Calculated properties

Formula, Space group, Functional, Result
LaLuAg2Te4, #35, DFT (r2SCAN), electronic dielectric constant 9.48
Pr4O5Se, Pm, DFT (r2SCAN), electronic dielectric constant 4.79; min ω_opt(Γ) 52 1/cm; highest Γ-point phonon frequency including LO–TO splitting 541 1/cm; mean polar phonon frequency 65 1/cm